Simulation summary

With CCSD(T)//ωB97X-D3(BJ), we obtain for the gas-phase dissociative electron attachment e⁻ + AlF3(NHMe2) → AlF3⁻ + HNMe2 (remark: not checked against measurements) a thermochemical threshold energy at 0 K of 1.02 eV.
With B2GP-PLYP-D3(BJ)//ωB97X-D3(BJ), we obtain for dissociative electron attachment to gas-phase TiOBr yielding O⁻ and TiBr (remark: not checked against measurements) a thermochemical threshold energy at 0 K of 5.82 eV.
With B2GP-PLYP-D3(BJ)//ωB97X-D3(BJ), we obtain for the gas-phase ion-pair formation e⁻ + WClBr4 → WBr4⁺ + Cl⁻ + e⁻ (remark: not checked against measurements) a thermochemical threshold energy at 0 K of 6.91 eV.
With PBE0-D3(BJ)//ωB97X-D3(BJ), we obtain for the SiFClBr + Br⁺ + 2e⁻ channel in the electron ionization of gas-phase SiFClBr2 (remark: not checked against measurements) a thermochemical threshold energy at 0 K of 15.65 eV.
Calculations on the gas-phase dissociative ionization e⁻ + GaMeBr → GaMe + Br⁺ + 2 e⁻ with PBE0-D3(BJ)//ωB97X-D3(BJ) (remark: not checked against measurements) yield a thermochemical threshold energy at 0 K of 14.24 eV.
With ωB97M-V//ωB97X-D3(BJ), we obtain for the gas-phase dissociative electron attachment e⁻ + iPrOH → iPr + OH⁻ (parent molecule: isopropanol) (remark: not checked against measurements) a thermochemical threshold energy at 0 K of 2.30 eV.
With PBE0-D3(BJ)//ωB97X-D3(BJ), we obtain for the gas-phase dissociative ionization e⁻ + SiMeBr3 → SiBr3 + CH3⁺ + 2 e⁻ (remark: not checked against measurements) a thermochemical threshold energy at 0 K of 13.68 eV.
Calculations on the gas-phase dissociative electron attachment e⁻ + TiCpMe3 → TiCpMe2 + CH3⁻ with B2GP-PLYP-D3(BJ)//ωB97X-D3(BJ) (remark: not checked against measurements) yield a thermochemical threshold energy at 0 K of 2.52 eV.
With ωB97M-V//ωB97X-D3(BJ), we obtain for the gas-phase dissociative electron attachment e⁻ + AlCl(OSiH3) → AlCl + SiH3O⁻ (remark: not checked against measurements) a thermochemical threshold energy at 0 K of 0.30 eV.
With CCSD(T)//ωB97X-D3(BJ), we obtain for the gas-phase dissociative electron attachment e⁻ + HOF → OH + F⁻ (remark: not checked against measurements) a thermochemical threshold energy at 0 K of -1.35 eV.
Calculations on the SbH2 + H⁺ + 2e⁻ channel in the electron ionization of gas-phase SbH3 with CCSD(T)//ωB97X-D3(BJ) (remark: not checked against measurements) yield a thermochemical threshold energy at 0 K of 16.38 eV.
Calculations on the gas-phase dissociative electron attachment e⁻ + CdMe2 → CdMe + CH3⁻ with B2GP-PLYP-D3(BJ)//ωB97X-D3(BJ) (remark: not checked against measurements) yield a thermochemical threshold energy at 0 K of 2.65 eV.